DFT results

With r²SCAN, we obtain for an O atom (of a hydroxyl; neighbours Zn at 1.99 Å (which has 4 O), Zn at 2.04 Å (4 O), Zn at 2.06 Å (4 O); H at 0.969 Å; 0.97 Å from the defect) at interstitial H (charge -1; as a hydroxyl; nearest metals Zn at 2.5 Å, Zn at 2.5 Å, In at 2.5 Å, Zn at 2.6 Å and Zn at 2.8 Å) in non-crystalline In-Zn oxide of metal composition In:Zn = 1:2 (remark: not checked against measurements; a learned potential made the glass; metals trap two of the electrons, and in HSE06 such forms are almost never as stable as charge +1; without the cell's charged background, about 0.2 eV higher per unit of positive charge; with the core hole its sign may differ) an O 1s XPS binding energy shift (initial-state approximation) referenced to the mean of all O sites in the defect-free film of 1.32 eV and a ΔEB(O 1s, initial state) with respect to the same site in the defect-free cell of 0.78 eV.
Calculations on RuCp2 adsorbed on β-Si3N4(0001) with 6.0 F and 6.0 NH per nm² (not dissociated, surface concentration 0.67E14 cm-2) with r2SCAN+rVV10 yield a surface preparation energy (distortion to the adsorption geometry) of 0.01 eV, a deformation energy of the adsorbate of 0.03 eV, an interaction energy (E_int) of the distorted fragments, adsorbate and surface of -0.58 eV and an E_ads,nl (nonlocal dispersion part of the adsorption energy) of -0.44 eV.
Calculations on HCl adsorbed on hydroxylated bixbyite In2O3(111), with 3.4 bridging OH per nm² (coverage 0.56 per nm², intact) with RPA+rSE@PBEsol//r2SCAN+rVV10 (remark: not checked against measurements; at best metastable, as a reacted form is lower in r2SCAN+rVV10) yield an adsorption energy (negative if bound) of -0.25 eV.
Calculations on amorphous YAl (melt-quenched, atoms at rest) with r2SCAN + Kubo-Greenwood on PBEsol geometries (remark: this method missed its lab check on glasses; even the perfect host changes shape in PBEsol, so it may not keep this structure; a learned potential made the glass) yield a ρ_res of 211 μΩ cm.
Calculations on Hf-site Si at the (011) head-to-tail 90° domain boundary in ferroelectric Pca21 HfO2 (twin law (a,b,c) → (a,c,b), defect of charge 0 at (0, 0, 0) in the nonpolar parent-phase cell, 1 defect/74 Å² of wall) with LDA on r2SCAN+rVV10 geometries (remark: not checked against measurements) yield an abs(E_domain 1 − E_domain 2) of the defect of 0.000 eV.
Calculations on a Br atom (bonded to 3 Ir of the surface; one of 2 alike) of reacted Br2 (split into 2 × Br (on Ir)) on clean Ir(111) (coverage = 0.98/nm2) with RPBE ΔSCF on r2SCAN+rVV10 geometries (remark: other products may be lower) yield a binding energy of the Br 3d5/2 photoemission line (zero at the Fermi level, calibrated using one measured line) of 69.36 eV.
With PBEsol ΔSCF on r2SCAN+rVV10 geometries, we obtain for an F atom (bonded to 2 Ru of the surface) of reacted SF6 (split into F3S (with no bond to the surface) and 3 × F (on Ru)) on 0.25 ML O(hcp)/Ru(0001)-(2×2) (coverage = 0.99/nm2) (remark: not checked against measurements; other products may be lower) a ΔBE(F 1s) vs. F bonded to S in SF6(g) (adsorbate-free surface work function Φ added) of -6.43 eV.
With r2SCAN on HSE06 geometries, we obtain for a Zn_Si center in low quartz (SiO2) (charge -1, spin 1/2, about C2 symmetry, nucleus: Zn with 4 O at 1.84 to 1.86 Å, part of the defect, 1.84 Å from the atom with the most spin) (remark: the isotropic part lacks core polarization) a ⁶⁷Zn Fermi contact parameter a of -47.5 MHz and a ⁶⁷Zn anisotropic hyperfine constant b (A∥ = a + 2b) of -18.1 MHz.
With B2GP-PLYP-D3(BJ)//ωB97X-D3(BJ), we obtain for the gas-phase dissociative electron attachment e⁻ + ZrCl(NMe2) → Zr(NMe2) + Cl⁻ (remark: not checked against measurements; a ground state's spin is unsure) a thermochemical onset at 0 K of 1.76 eV.
Calculations on Si-site Al at the symmetric tilt grain boundary with (114) boundary plane and [1-10] tilt axis in C11b WSi2 (one segregated atom for every 0.82 nm² of boundary) with RPBE (remark: not checked against measurements) yield a free-surface minus interface segregation energy per solute atom (Rice-Wang, negative = embrittling), with the most stable site on either fracture surface of 0.15 eV.
With r2SCAN+rVV10//rev-vdW-DF2, we obtain for the bond-breaking step that turns adsorbed CH3CH(CH3)NCHCH3 into adsorbed CH3CH(CH3)NCCH3 plus hydrogen adatom on Al/Ni-terminated NiAl(110) (remark: the same calculation in rev-vdW-DF2 missed its lab check) a reaction barrier measured from the adsorbed reactant of 0.38 eV and an ETS − E(gas-phase reactant) of -0.73 eV.
Calculations on an isolated [111] nanowire with a diameter of 0.93 nm, made of cubic ScAl3 [Pm-3m] (modeled as a periodic Al21Sc7 cell of 28 atoms) with r²SCAN (remark: this method missed its lab check on elements' work functions; magnetic here, unlike the bulk, perhaps spuriously) yield a work function of 3.80 eV.